hafnia [Pca2₁], C–Si complex (C_{O}–Si_{Hf}), charge +1, spin 1/2, on the O site with 4 Hf at a mean 2.18 Å, about C1 symmetry, nucleus: Hf with 7 O at 2.01 to 2.36 Å, 3.23 Å from the atom with the most spin by DFT-HSE06 (remark: the electron may be partly the host's own; the isotropic part lacks core polarization) -> ¹⁷⁷Hf principal hyperfine coupling constant (smallest in magnitude) 11.5 MHz, ¹⁷⁷Hf HFC principal value Aii (second largest in magnitude) 11.9 MHz, largest-magnitude principal value of the ¹⁷⁷Hf hyperfine tensor 17.0 MHz